{"compound": "interstitial hydrogen near the 4H-SiC(1-100)/SiO2 interface", "system": "1.8 Å from interface 2 in a-SiO2, bonded to 1 O for q = +1 and to 1 C for q = -1", "method": "DFT (r2SCAN)", "remark": "one site in one model; the H stays a proton, with its electrons on the stack's own atoms; the same calculation in HSE06 missed its lab check", "position of the +1/0 charge transition level relative to the valence-band maximum of 4H-SiC [eV]": 0.33}